clean Mo(110) surface, Cl atom (in Cl3Ti; bonded to Ti, and to Mo of the surface) of the adsorbed product of the step TiCl4 → TiCl3* + Cl*, surface coverage 0.89 nm⁻² | r2SCAN on r2SCAN+rVV10 geometries (remark: the product may have lower forms) | ground-state QTAIM charge of Cl -0.67 e | q_Bader(Cl) with the core hole (hole charge included) -0.09 e | gain in QTAIM electron population of the adsorbate due to the core hole (exaggerates the charge transfer) 0.63
otherwise uncovered (001) face of silicon in its 2×1 reconstruction, band of the Si-H stretch of SiH bonded to three Si (one mode per cell) at the reacting site after the step SiH2* → SiH* + H* (bridging neighbouring atoms of two dimers in one row (Si and Ge)), lateral cell size 2.4 nm² | rev-vdW-DF2 (remark: the product may have lower forms) | mean length of the bonds involved in the stretch 1.506 angstrom
solid Ti(C14H25N2)2(NMe2)2 (C14H25N2 has SMILES CC(=NC1CCCCC1)[N-]C1CCCCC1), molecules packed in space group P21, Z(primitive) = 2 | r2SCAN+rVV10//rev-vdW-DF2 (remark: the same calculation in rev-vdW-DF2 missed its lab check on differences between like compounds) | sublimation energy at 0 K without ZPE 175.7 kJ mol⁻¹ | enthalpy of sublimation at 298 K, estimated as the static sublimation energy minus 2RT 170.7 kJ mol⁻¹
clean W(110) surface, WOCl4 adsorbed, 1.13 nm² supercell, gas pressure 10 Pa | transition-state theory on r2SCAN+rVV10 (remark: the adsorbed molecule has a nearly broken bond) | base-10 logarithm of the equilibrium fractional coverage of the intact adsorbate at 250 °C, without reactions 0.0
initially bare Al(100), after adsorbing 12.6 Cl per nm², 1.27 nm² cell | r2SCAN+rVV10 (remark: a rebuilt layer, which a real surface needn't reach) | broken backbonds per supercell 39
post-reaction complex of the ligand exchange Ta(CH3)3Cl2 + AlH3 → TaH(CH3)2Cl2 + AlH2(CH3) in the gas phase, spin-zero state | PW6B95-D3(BJ)//ωB97X-D3(BJ) (remark: not checked against measurements) | 298 K enthalpy referenced to the isolated reactants -121.5 kJ mol⁻¹
ZnO (P6_3mc, hexagonal), I1 stacking fault on (0001), 2% biaxial compressive strain in the plane, periodic repeat of 51 Å | r²SCAN (remark: not checked against measurements) | calculated bandgap of the fault-free crystal 1.232 eV
a free-standing (101) film of 6 cation layers cut from rutile (P42/mnm) SnO2, at +2% biaxial strain, bare | r2SCAN+rVV10 (remark: not checked against measurements; the k-mesh can miss a band edge) | electron affinity measured from the bulk EC to the mean of the two surface vacuum levels 6.11 eV